Calculated properties

| crystal | symmetry | system | functional | share of the heat-carrying phonons' scattering that is by four-phonon collisions at 300 K by the Boltzmann equation in r2SCAN+U [%] | free path beyond which half of the heat is carried at 300 K by the Boltzmann equation in r2SCAN+U [nm] |
|---|---|---|---|---|---|
| Cu3MoO6 | Pa-3 | temperature: 300 | r2SCAN+U | 17.0 | 58.8 |